DFT (r2SCAN) gives Hf_Si near the HfO2/Si(001) interface (2.7 Å into the Si from interface 2, the lower (001) face of Si against HfO2, at a site bonded to 4 Si) (remark: one site in one model; one charge is only metastable; not converged with the cell's size) a +1/0 trap level above the silicon valence band edge of -0.21 eV and a 0/-1 trap level above the silicon valence band edge of 1.04 eV.

r²SCAN+rVV10 with HSE06 band edges gives tantalum in an interstitial position in ordered Mg0.5Zn0.5Se (P-4m2) (ordered phase of the alloy) (remark: a lower state may be missing; spin-orbit coupling matters here, and is left out; less sure for a partly filled d or f shell; an unsure finite-size correction; the host's gap may be too narrow) a (3+/2+) triple donor level above the valence band of 0.59 eV and a (3+/2+) triple donor level below the conduction band of 2.35 eV.

DD-r²SCAN gives carbon-site chlorine in 3C-silicon carbide (F-43m) (spin magnetic moments of 0 and 1 μB in charge states +3 and +2, respectively) (remark: such values missed their lab check) a PL band width W(0 K) for electron capture by the +3 state of 0.27 eV and a free-to-bound emission linewidth at 0 K (hole capture in charge state +2) of 0.28 eV.

rev-vdW-DF2 predicts that RuOF4* → RuOF3* + F* on Ru(0001) precovered with 4.9 C2H5/nm² (slab cell with a surface area of 1.02 nm²) (remark: this method missed its lab check on clean surfaces' barriers; the layer has a lower arrangement that the search missed; the layer rearranges into a higher form than its reference, and a lower one may exist; the search may have missed a lower arrangement of the layer; the barrier may be far too high, as the top wasn't joined to the reactant; any barrier to entering the layer is left out; no saddle, as the path falls straight to the products) has a highest energy on the proposed pathway, relative to the vapour-phase reactant of -4.36 eV.

LAK on r²SCAN geometries gives an O atom (bonded to 1 In and 3 Zn; 3.19 Å from the defect) at an O vacancy holding two H (charge +2; as one H on metal and a hydroxyl; the missing O was bonded to 2 Ga and 1 Zn; nearest metals Ga at 1.8 Å, Ga at 1.9 Å, Zn at 2.6 Å, Zn at 3.2 Å and Ga at 3.4 Å) in a-In–Ga–Zn–O with cation ratio In:Ga:Zn = 1:3:6 (remark: such values missed their lab check; a learned potential made the glass) a ¹⁷O quadrupolar coupling constant C_Q of -2.33 MHz.

RPBE on r²SCAN geometries predicts that rhodium diffusion via vacancies in niobium monocarbide (NbC) (Fm-3m) (substitutional on the Nb site, paired with V_Nb) (remark: not checked against measurements; the ideal crystal is unstable in this method) has a vacancy–solute binding energy, positive for attraction of 0.23 eV.

r²SCAN ΔSCF on r²SCAN+rVV10 geometries predicts that a surface Ti atom (bonded to 6 O; 1.5 Å below the adsorbate-free surface's top heavy atom) beside intact adsorbed SiF4 on (001)-oriented anatase TiO2 after surface hydroxylation (4.7 × 10¹⁴ terminal OH groups/cm²) (coverage 0.78 × 10¹⁴ cm⁻²) (remark: its lab check passed, but had no case like this; the real surface's full reconstruction is left out; its calibration, in a metal, may not carry over; less sure for a transition metal in a compound) has a BE(Ti 2p3/2) relative to E_vac of the surface prior to adsorption (single-line experimental calibration) of 463.45 eV.

harmonic transition-state theory on rev-vdW-DF2 gives SiCl4* scission to SiCl3* + Cl* over Ni-terminated δ-phase Ni2Si (100) (lattice axes b < a < c) carrying 5.7 preadsorbed CO per nm² (slab cell with a surface area of 1.05 nm²) (remark: this method missed its lab check on clean surfaces' barriers; the layer rearranges into a higher form than its reference, and a lower one may exist; any barrier to entering the layer is left out; may be too fast, as any rise to the separated fragments isn't counted) a decadic logarithm of the reactive sticking coefficient at 300 °C in the absence of blocking by the layer of -5.5.